Computed values

1. NbIr (P4/mmm), Lu_{Nb}, on 1 of 16 sublattice sites: r2SCAN N(E) within ~0.4 eV of E_F 0.790 states/eV per atom
2. MnFe14Ga (Cmmm): PBEsol N(E) within ~0.4 eV of E_F 0.993 states/eV per atom, degree of spin polarisation around E_F 24.98 %, highest spin magnetic moment among all atomic sites 2.260 μ_B
3. trivanadium tetrasulfide (P63/m), C_{S} (4-fold site), on 1 of 16 sublattice sites: OFR2 N(E) within ~0.4 eV of E_F 0.557 states/eV per atom
4. MgCu3Zn9 (P-1): r2SCAN+D3(BJ) N(E) within ~0.4 eV of E_F 0.267 states/eV per atom
5. Sc6SiAs2Se3 (C2/m), neutral V_{As}, supercell size: 36 atoms: BEEF-vdW N(E) within ~0.4 eV of E_F 0.408 states/eV per atom
6. Yb3InC (Pm-3m), N_{C}, on 1 of 7 sublattice sites: r2SCAN+rVV10 N(E) within ~0.4 eV of E_F 5.557 states/eV per atom
7. Ti3TaMo8 (Immm): PBEsol N(E) within ~0.4 eV of E_F 0.753 states/eV per atom
8. TaMoSe2Te2 (P3m1), neutral Mo vacancy (next to 3 Se and 3 Te), 36-atom cell: PBEsol N(E) within ~0.4 eV of E_F 0.682 states/eV per atom
9. LaGe5 (Immm): r2SCAN N(E) within ~0.4 eV of E_F 0.393 states/eV per atom
10. Y3Ni2Ag3 (P-62m): TM N(E) within ~0.4 eV of E_F 0.648 states/eV per atom
11. Ti2NbRu6Al3 (P-3m1), neutral Al_{Ti}, supercell size: 36 atoms: PBEsol N(E) within ~0.4 eV of E_F 0.662 states/eV per atom
12. HfZrGa6 (P4/mmm), neutral Hf_{Ga} (next to 8 Ga and 4 Zr), supercell size: 32 atoms: PBEsol N(E) within ~0.4 eV of E_F 0.379 states/eV per atom
13. Sr4AuZn3 (Pmm2), Pt substituting for Au, 1 in 4: r2SCAN+SOC N(E) within ~0.4 eV of E_F 0.717 states/eV per atom
14. NbW3CN3 (P-6m2), Sb_{W}, on 1 of 9 sublattice sites: r2SCAN N(E) within ~0.4 eV of E_F 0.332 states/eV per atom
15. RuWO5 (Amm2), N_{O} (next to 1 Ru and 2 W), ε_biaxial = -0.75%, strain plane (100) in the ordered-cell basis, N doping level 5%: PBEsol N(E) within ~0.4 eV of E_F 0.315 states/eV per atom
16. ScZr2Zn3 (P4/mmm): HISS N(E) within ~0.4 eV of E_F 0.485 states/eV per atom
17. Zr6B2CS3 (P-1): HSE06 N(E) within ~0.4 eV of E_F 0.265 states/eV per atom
18. HfTa2Si2 (P4/mbm), neutral V_{Hf}, supercell size: 30 atoms: SCAN+rVV10 N(E) within ~0.4 eV of E_F 0.339 states/eV per atom
19. TiAu9 (C2/m), neutral Ti_{Au} (site 2 of 5), supercell size: 30 atoms: r2SCAN N(E) within ~0.4 eV of E_F 0.450 states/eV per atom
20. Pd13Ni2 (P-1): r2SCAN+rVV10 N(E) within ~0.4 eV of E_F 1.131 states/eV per atom, degree of spin polarisation around E_F -38.07 %, highest spin magnetic moment among all atomic sites 1.247 μ_B
21. Ti2Sn (P63/mmc), Pd_{Sn}, x_Pd = 25%: WC N(E) within ~0.4 eV of E_F 1.209 states/eV per atom
22. Zr2TiVN4 (R3m), Cr_{V}, on 1 of 4 sublattice sites: PBEsol (remark: doubtful: the cells may differ in a second way, such as a distortion that only some of them made, so their differences needn't come from the stated change) N(E) within ~0.4 eV of E_F 0.446 states/eV per atom
23. Heusler Co2FeSi, Re_{Si}, on 1 of 8 sublattice sites: HSE06 N(E) within ~0.4 eV of E_F 0.191 states/eV per atom, degree of spin polarisation around E_F 58.11 %, net spin magnetic moment per cell 49 μ_B, highest spin magnetic moment among all atomic sites 3.324 μ_B
24. Ni5GaSe8 (I-4m2), neutral V_{Ni} (6-fold site), supercell size: 28 atoms: vdW-DF-cx N(E) within ~0.4 eV of E_F 0.666 states/eV per atom